We ran r2SCAN on NaSSeY (space group R3m) and found that its energy of formation is -2.08 eV per atom.

We ran r2SCAN+SOC on HfN3TiV (space group P3m1) (biaxial ε∥ = +1.6%, (0001) plane) and found that its theoretical band gap is 0.00 eV.